Ta8Ir (space group I4/mmm); r2SCAN+rVV10; shear modulus 70 GPa; Young's modulus 190 GPa
Y2AsSe (space group R-3m); r2SCAN meta-GGA; volume 24 Å³/atom